When zinc at the Σ17 (530) symmetric grain boundary with tilt axis [001] in body-centred cubic molybdenum (sitting substitutionally on Mo positions, solute excess counted as 1.15 solute atoms per nm²) is calculated with PBEsol + Landauer transport (remark: the same calculation in r2SCAN missed its lab check on pure metals' clean boundaries; may not be converged), the solute-induced increase in specific grain boundary resistance is -0.025 fΩ m², the areal resistance is 0.786 fΩ m², the mean probability of electron backscattering at the interface is 49.3 % and the Landauer conductance per unit area is 0.6271 ×10¹⁵ S/m².
We ran r2SCAN + Landauer transport on Al at the Σ5 (210)[001] symmetric tilt grain boundary of Cu (fcc) (sitting substitutionally on Cu positions, solute excess counted as 3.5 solute atoms per nm²) (remark: this method missed its lab check on pure metals' clean boundaries; may not be converged) and found that its solute-induced increase in specific grain boundary resistance is 0.021 fΩ m², its areal resistance is 0.162 fΩ m², its mean probability of electron backscattering at the interface is 15.8 % and its Landauer conductance per unit area is 0.9743 ×10¹⁵ S/m².